Simulation summary

Q: What does r²SCAN give for the Ti-C pair (Ti_{Hf}–C_{O}) in HfZrO4 (Pc, no. 7) (polar orthorhombic phase, Hf and Zr in alternate (001) planes, charge +2, at a 3-fold site of O, C1 symmetry, local vibrational mode: the only one)?
A: The fraction of the mode's kinetic energy localized on the defect's C atom is 0.72, the modal KE fraction (O neighbour, 1.46 Å from defect C) is 0.13, the modal KE fraction (O neighbour, 1.47 Å from defect C) is 0.10 and the kinetic energy distribution (KED) fraction for one titanium atom 1.97 Å from the defect's carbon is 0.02.

Task: estimate the HSE06 on r2SCAN geometries result for an O atom (bonded to 1 In, 1 Ga and 1 Zn; 3.87 Å from the defect) at interstitial H (charge +1; as a hydroxyl; nearest metals Zn at 2.5 Å, In at 2.5 Å, Ga at 2.7 Å, In at 2.7 Å and In at 2.9 Å) in amorphous In-Ga-Zn oxide (In:Ga:Zn = 2:1:1) (remark: such values missed their lab check; a learned potential made the glass; includes a lasting rearrangement of the glass).
Answer: C_Q(¹⁷O) 4.69 MHz

Q: What does detailed balance with unit sticking on RPBE//rev-vdW-DF2 give for adsorbed SiFI3 on Si–Ti-terminated C54-TiSi2(131) (lattice constants ordered a < b < c) (remark: the same calculation in rev-vdW-DF2 missed its lab check on binding energies; an adsorbate has partly split; close to its periodic image, so may depend on the cell's size; some starts fell apart, so it may be short-lived)?
A: The lg(k_des/s⁻¹) at T = 200 °C is 5.5, the lg(k_des/s⁻¹) at T = 300 °C is 7.4 and the lg(k_des/s⁻¹) at T = 400 °C is 8.7.

Task: estimate the HSE06 on r2SCAN geometries result for an O atom (bonded to 1 In, 1 Ga and 2 Zn; 3.67 Å from the defect) at interstitial H (charge +1; as a hydroxyl; nearest metals Ga at 2.2 Å, Ga at 2.4 Å, Zn at 2.5 Å, In at 3.0 Å and In at 3.0 Å) in amorphous phase of In-Ga-Zn-O with 3:2:1 cation stoichiometry (remark: such values missed their lab check; a learned potential made the glass; the sign means little, as η is near 1).
Answer: C_Q(¹⁷O) 2.33 MHz